{"compound": "In2NbO5", "space_group": "Pbcn", "method": "r²SCAN", "formation energy [eV per atom]": -2.21}
{"compound": "Ba2MnTaO6", "space_group": "P42/mmc", "method": "r²SCAN", "formation energy [eV per atom]": -3.01}
{"compound": "TaAsTe", "space_group": "Immm", "method": "r²SCAN", "formation energy [eV per atom]": -0.38}
{"compound": "V2Se", "space_group": "P4/nmm", "method": "r2SCAN+rVV10", "formation energy [eV per atom]": -0.54}